DFT results

Q: What does DFT (r2SCAN) give for an O atom (bonded to 1 In and 2 Zn; 2.57 Å from the defect) at interstitial H (charge -1; as a hydroxyl; nearest metals Zn at 2.4 Å, Ga at 2.4 Å, Zn at 2.6 Å, Ga at 2.9 Å and Zn at 3.2 Å) in amorphous mixed oxide of indium, gallium and zinc in the atomic proportions 1:3:6 (remark: such values missed their lab check; a learned potential made the glass; it may ionize in a larger cell; metals trap two of the electrons, and in HSE06 such forms are almost never as stable as charge +1)?
A: The quadrupole coupling C_Q of ¹⁷O is 3.71 MHz and the field-gradient asymmetry η is 0.83.

Q: What does HSE06 on r²SCAN geometries give for an O atom (bonded to 2 In and 1 Ga; 2.86 Å from the defect) at an O vacancy (charge 0; the missing O was bonded to 2 Ga and 1 Zn; nearest metals Zn at 1.5 Å, Ga at 1.5 Å, Ga at 2.6 Å, In at 3.3 Å and In at 3.8 Å) in InGaZnO4 (amorphous, low density, 5.24 g/cm³) (remark: such values missed their lab check; a learned potential made the glass; includes a lasting rearrangement of the glass; the sign means little, as η is near 1)?
A: The quadrupole coupling C_Q of ¹⁷O is 3.13 MHz.

Task: estimate the r²SCAN with semicore states result for an O atom (bonded to 4 In and 1 Ga at 2.15 to 2.51 Å) in a-In-Ga-O (cation ratio In:Ga = 3:1) (sample 4, generated by quenching, no defect introduced) (remark: such values missed their lab check; a learned potential made the glass).
Answer: quadrupole coupling C_Q of ¹⁷O 2.12 MHz

Task: estimate the DFT (r2SCAN) result for an O atom (bonded to 1 In and 3 Zn at 1.91 to 2.22 Å) in a-In-Zn-O (cation ratio In:Zn = 2:1) (sample 1, generated by quenching, no defect introduced) (remark: such values missed their lab check; a learned potential made the glass).
Answer: quadrupole coupling C_Q of ¹⁷O 2.89 MHz and field-gradient asymmetry η 0.36

Q: What does DFT (r2SCAN) give for an O atom (bonded to 1 In and 3 Zn at 1.95 to 2.13 Å) in amorphous mixed oxide of indium, gallium and zinc in the atomic proportions 1:1:4 (sample 1, generated by quenching, no defect introduced) (remark: such values missed their lab check; a learned potential made the glass)?
A: The quadrupole coupling C_Q of ¹⁷O is -3.16 MHz and the field-gradient asymmetry η is 0.43.

Task: estimate the HSE06 on r²SCAN geometries result for an O atom (bonded to 1 In and 2 Ga; 3.48 Å from the defect) at an O vacancy holding two H (charge 0; as two H on metals; the missing O was bonded to 3 Ga; nearest metals Ga at 2.0 Å, Ga at 2.0 Å, Ga at 2.5 Å, Ga at 3.2 Å and Ga at 3.6 Å) in a-In-Ga-O (cation ratio In:Ga = 1:5) (remark: such values missed their lab check; a learned potential made the glass).
Answer: quadrupole coupling C_Q of ¹⁷O 6.27 MHz

Task: estimate the LAK on r²SCAN geometries result for an O atom (bonded to 1 In and 2 Ga; 2.52 Å from the defect) at interstitial H (charge -1; as a hydroxyl; nearest metals Ga at 2.4 Å, In at 2.8 Å, In at 2.9 Å, In at 3.1 Å and Ga at 3.1 Å) in amorphous mixed oxide of indium, gallium and zinc in the atomic proportions 3:2:1 (remark: such values missed their lab check; a learned potential made the glass; metals trap two of the electrons, and in HSE06 such forms are almost never as stable as charge +1; includes a lasting rearrangement of the glass).
Answer: quadrupole coupling C_Q of ¹⁷O 4.54 MHz

Task: estimate the HSE06 on r²SCAN geometries result for an O atom (bonded to 1 In, 1 Ga and 1 Zn; 2.49 Å from the defect) at interstitial H (charge -1; as H on metal; nearest metals Ga at 1.7 Å, Zn at 2.0 Å, Zn at 2.4 Å, Zn at 2.8 Å and Zn at 3.2 Å) in amorphous mixed oxide of indium, gallium and zinc in the atomic proportions 2:1:3 (remark: such values missed their lab check; a learned potential made the glass; usually not the lowest form at this charge).
Answer: quadrupole coupling C_Q of ¹⁷O 5.83 MHz

Q: What does LAK on r²SCAN geometries give for an O atom (bonded to 1 In, 1 Ga and 2 Zn; 3.54 Å from the defect) at an O vacancy holding one H (charge -1; as H on metal; the missing O was bonded to 2 In and 2 Zn; nearest metals Zn at 1.9 Å, In at 2.1 Å, In at 2.1 Å, Zn at 2.5 Å and In at 3.2 Å) in amorphous mixed oxide of indium, gallium and zinc in the atomic proportions 5:1:6 (remark: such values missed their lab check; a learned potential made the glass; it may ionize in a larger cell; metals trap two of the electrons, and in HSE06 such forms are almost never as stable as charge +1)?
A: The quadrupole coupling C_Q of ¹⁷O is 2.28 MHz.

Q: What does r²SCAN with semicore states give for an O atom (bonded to 2 In and 2 Zn at 2.08 to 2.13 Å) in amorphous mixed oxide of indium, gallium and zinc in the atomic proportions 3:1:1 (sample 4, generated by quenching, no defect introduced) (remark: such values missed their lab check; a learned potential made the glass)?
A: The quadrupole coupling C_Q of ¹⁷O is 4.25 MHz.

Q: What does HSE06 on r²SCAN geometries give for an O atom (bonded to 3 In; 2.76 Å from the defect) at an O vacancy holding one H (charge -1; as H on metal; the missing O was bonded to 3 In and 1 Ga; nearest metals In at 2.2 Å, In at 2.2 Å, Ga at 2.6 Å, In at 2.9 Å and In at 3.0 Å) in amorphous mixed oxide of indium, gallium and zinc in the atomic proportions 4:1:1 (remark: such values missed their lab check; a learned potential made the glass; metals trap two of the electrons, and in HSE06 such forms are almost never as stable as charge +1; includes a lasting rearrangement of the glass)?
A: The quadrupole coupling C_Q of ¹⁷O is 4.10 MHz.

Task: estimate the HSE06 on r²SCAN geometries result for an O atom (of a hydroxyl; neighbours Zn at 1.97 Å (which has 5 O), Zn at 2.03 Å (5 O), Zn at 2.10 Å (5 O); H at 0.969 Å; 0.97 Å from the defect) at interstitial H (charge +1; as a hydroxyl; nearest metals Zn at 2.4 Å, Zn at 2.5 Å, Zn at 2.6 Å, Zn at 2.6 Å and Zn at 2.7 Å) in a-In-Zn-O (cation ratio In:Zn = 1:5) (remark: such values missed their lab check; a learned potential made the glass; includes a lasting rearrangement of the glass).
Answer: quadrupole coupling C_Q of ¹⁷O -6.73 MHz and field-gradient asymmetry η 0.09

Q: What does DFT (r2SCAN) give for an O atom (bonded to 3 Ga; 2.45 Å from the defect) at an O vacancy holding two H (charge 0; as two H on metals; the missing O was bonded to 2 Ga and 2 Zn; nearest metals Zn at 1.8 Å, Ga at 2.0 Å, Ga at 2.1 Å, Zn at 2.3 Å and Ga at 3.3 Å) in a-Ga-Zn-O (cation ratio Ga:Zn = 5:1) (remark: such values missed their lab check; a learned potential made the glass; the sign means little, as η is near 1)?
A: The quadrupole coupling C_Q of ¹⁷O is 6.29 MHz and the field-gradient asymmetry η is 0.91.

Q: What does HSE06 on r²SCAN geometries give for an O atom (bonded to 2 Ga and 1 Zn; 3.87 Å from the defect) at an O vacancy holding two H (charge +2; as one H on metal and a hydroxyl; the missing O was bonded to 2 Ga and 1 Zn; nearest metals Ga at 1.9 Å, Ga at 2.0 Å, Zn at 2.9 Å, Ga at 3.3 Å and Ga at 3.3 Å) in amorphous In-Ga-Zn oxide (In:Ga:Zn = 1:3:2) (remark: such values missed their lab check; a learned potential made the glass)?
A: The quadrupole coupling C_Q of ¹⁷O is 4.22 MHz.

Task: estimate the HSE06 on r²SCAN geometries result for an O atom (bonded to 1 In, 1 Ga and 2 Zn at 1.91 to 2.16 Å) in amorphous mixed oxide of indium, gallium and zinc in the atomic proportions 2:1:1 (sample 3, generated by quenching, no defect introduced) (remark: such values missed their lab check; a learned potential made the glass).
Answer: quadrupole coupling C_Q of ¹⁷O -3.12 MHz

Q: What does LAK on r²SCAN geometries give for an O atom (bonded to 2 Ga and 1 Zn; 3.80 Å from the defect) at an O vacancy (charge 0; the missing O was bonded to 3 Ga; nearest metals Ga at 1.4 Å, Ga at 1.6 Å, Ga at 2.3 Å, Ga at 3.4 Å and Zn at 3.4 Å) in a-Ga-Zn-O (cation ratio Ga:Zn = 2:1) (remark: such values missed their lab check; a learned potential made the glass)?
A: The quadrupole coupling C_Q of ¹⁷O is 4.87 MHz.

Q: What does LAK on r²SCAN geometries give for an O atom (bonded to 2 In and 1 Zn; 3.01 Å from the defect) at interstitial H (charge +1; as a hydroxyl; nearest metals Zn at 2.5 Å, Zn at 2.7 Å, Zn at 2.8 Å, In at 2.9 Å and Ga at 3.6 Å) in amorphous mixed oxide of indium, gallium and zinc in the atomic proportions 4:2:3 (remark: such values missed their lab check; a learned potential made the glass)?
A: The quadrupole coupling C_Q of ¹⁷O is 5.60 MHz.

Q: What does DFT (r2SCAN) give for an O atom (bonded to 1 In, 1 Ga and 1 Zn; to 2 In, 1 Ga and 1 Zn without the defect; 1.54 Å from the defect) at interstitial H (charge -1; as a hydroxyl; nearest metals Ga at 2.4 Å, Ga at 2.6 Å, Zn at 2.6 Å, In at 2.7 Å and In at 2.8 Å) in amorphous mixed oxide of indium, gallium and zinc in the atomic proportions 5:1:3 (remark: such values missed their lab check; a learned potential made the glass; it may ionize in a larger cell; metals trap two of the electrons, and in HSE06 such forms are almost never as stable as charge +1; includes a lasting rearrangement of the glass)?
A: The quadrupole coupling C_Q of ¹⁷O is -2.92 MHz and the field-gradient asymmetry η is 0.60.

Task: estimate the DFT (r2SCAN) result for an O atom (bonded to 1 In and 3 Zn; 3.07 Å from the defect) at an O vacancy holding one H (charge -1; as H on metal; the missing O was bonded to 1 In, 1 Ga and 2 Zn; nearest metals Ga at 1.5 Å, In at 1.9 Å, Zn at 2.2 Å, In at 3.0 Å and In at 3.6 Å) in amorphous mixed oxide of indium, gallium and zinc in the atomic proportions 2:1:2 (remark: such values missed their lab check; a learned potential made the glass; metals trap two of the electrons, and in HSE06 such forms are almost never as stable as charge +1).
Answer: quadrupole coupling C_Q of ¹⁷O -1.54 MHz and field-gradient asymmetry η 0.67

Task: estimate the LAK on r²SCAN geometries result for an O atom (bonded to 2 Ga and 1 Zn; 2.58 Å from the defect) at interstitial H (charge -1; as a hydroxyl; nearest metals Zn at 2.5 Å, Ga at 2.5 Å, In at 2.7 Å, Ga at 2.8 Å and Ga at 2.8 Å) in amorphous mixed oxide of indium, gallium and zinc in the atomic proportions 2:2:1 (remark: such values missed their lab check; a learned potential made the glass; metals trap two of the electrons, and in HSE06 such forms are almost never as stable as charge +1).
Answer: quadrupole coupling C_Q of ¹⁷O 5.20 MHz

Task: estimate the r²SCAN with semicore states result for an O atom (bonded to 1 In, 1 Ga and 2 Zn at 1.88 to 2.12 Å) in amorphous mixed oxide of indium, gallium and zinc in the atomic proportions 1:1:2 (sample 2, generated by quenching, no defect introduced) (remark: such values missed their lab check; a learned potential made the glass).
Answer: quadrupole coupling C_Q of ¹⁷O -2.54 MHz

Task: estimate the LAK on r²SCAN geometries result for an O atom (bonded to 4 In; 2.97 Å from the defect) at interstitial H (charge -1; as H on metal; nearest metals In at 1.8 Å, In at 2.1 Å, Zn at 2.6 Å, Ga at 3.1 Å and In at 3.2 Å) in amorphous mixed oxide of indium, gallium and zinc in the atomic proportions 3:1:2 (remark: such values missed their lab check; a learned potential made the glass; usually not the lowest form at this charge).
Answer: quadrupole coupling C_Q of ¹⁷O -2.27 MHz

Task: estimate the DFT (r2SCAN) result for an O atom (bonded to 3 In and 1 Ga; 3.40 Å from the defect) at interstitial H (charge -1; as H on metal; nearest metals In at 1.8 Å, In at 2.1 Å, In at 2.9 Å, In at 2.9 Å and In at 3.2 Å) in amorphous mixed oxide of indium, gallium and zinc in the atomic proportions 10:1:1 (remark: such values missed their lab check; a learned potential made the glass; usually not the lowest form at this charge).
Answer: quadrupole coupling C_Q of ¹⁷O -0.78 MHz and field-gradient asymmetry η 0.79

Task: estimate the LAK on r²SCAN geometries result for an O atom (bonded to 3 Zn; 3.22 Å from the defect) at an O vacancy holding one H (charge +1; as H on metal; the missing O was bonded to 2 Ga and 2 Zn; nearest metals Ga at 1.8 Å, Zn at 2.0 Å, Ga at 2.5 Å, Zn at 2.7 Å and Zn at 2.9 Å) in a-Ga-Zn-O (cation ratio Ga:Zn = 1:1) (remark: such values missed their lab check; a learned potential made the glass).
Answer: quadrupole coupling C_Q of ¹⁷O 3.87 MHz

Task: estimate the LAK on r²SCAN geometries result for an O atom (bonded to 4 In at 2.17 to 2.33 Å) in amorphous In2O3 (defect-free, quenched sample 1) (remark: such values missed their lab check; a learned potential made the glass).
Answer: quadrupole coupling C_Q of ¹⁷O 2.41 MHz

Task: estimate the DFT (r2SCAN) result for an O atom (bonded to 2 In and 2 Zn; 2.39 Å from the defect) at interstitial H (charge -1; as H on metal; nearest metals Zn at 1.7 Å, Zn at 1.7 Å, Zn at 1.8 Å, Zn at 2.8 Å and In at 3.2 Å) in a-In-Zn-O (cation ratio In:Zn = 1:2) (remark: such values missed their lab check; a learned potential made the glass; it may ionize in a larger cell; usually not the lowest form at this charge).
Answer: quadrupole coupling C_Q of ¹⁷O 2.11 MHz and field-gradient asymmetry η 0.40

Q: What does HSE06 on r²SCAN geometries give for an O atom (bonded to 3 Ga; 3.96 Å from the defect) (the lower in coupling of 2 such) at an O vacancy (charge +2; the missing O was bonded to 3 Ga; nearest metals Ga at 1.7 Å, Ga at 2.0 Å, Ga at 2.0 Å, Ga at 3.0 Å and Ga at 3.5 Å) in amorphous Ga2O3 (remark: such values missed their lab check; a learned potential made the glass; includes a lasting rearrangement of the glass)?
A: The quadrupole coupling C_Q of ¹⁷O is 4.31 MHz.

Q: What does r²SCAN with semicore states give for an O atom (bonded to 3 In and 1 Zn at 2.06 to 2.36 Å) in a-In-Zn-O (cation ratio In:Zn = 1:1) (sample 2, generated by quenching, no defect introduced) (remark: such values missed their lab check; a learned potential made the glass)?
A: The quadrupole coupling C_Q of ¹⁷O is 1.79 MHz.